Simulation summary

Compound & System & Theory & Remark & Energy of the 0/-1 transition level relative to the valence-band edge of GaAs [eV] & Energy of the -1/-2 transition level relative to the valence-band edge of GaAs [eV] \\
\hline
Ga on As's site near the interface of HfO2 on GaAs(110) & 3.1 Å into the GaAs from interface 1, the upper (110) face of GaAs against HfO2, at a site bonded to 4 Ga & TASK & one site in one model; a metastable level in HSE06; the same calculation in HSE06 missed its lab check & 0.58 & 0.52 \\